r2SCAN+rVV10 run on BaF2(111), reaction Ba(CO)* + 2 F* → Ba vacancy + BaF2(CO)(g) at a top Ba atom (originally bonded to 7 F), in-plane supercell area: 1.48 nm2 (remark: not checked against measurements) finished: E_des(etch product) = 5.91 eV
RPBE//r2SCAN+rVV10 run on fluorinated bixbyite In2O3(111), with 3.4 F per nm², ligand transfer F* + SiCl4 → Cl* + SiFCl3, which hands Cl to a top In atom (originally bonded to 3 O and 3 F), 1.78 nm² cell (remark: not checked against measurements; the reagent may bind far more strongly at the surface's O) finished: adsorption energy of the unreacted molecule (negative = exothermic) = 0.36 eV